Computed values

1. Cd2Zn3S2Te3 (space group #160): DD-RSH-CAM computed largest spacing between adjacent energy levels near the Fermi level 1.241 eV, computed gap between the highest occupied and lowest unoccupied levels 1.241 eV